Q: What does DFT (PBE) give for MoNbScV (Pm, no. 6) (+2.25% axial strain in the [100] direction)?
A: The atomic volume is 17 Å³ per atom.

Task: estimate the DFT (PBE) result for CN₄Nb₄Ta (Amm2, no. 38).
Answer: atomic volume 11 Å³ per atom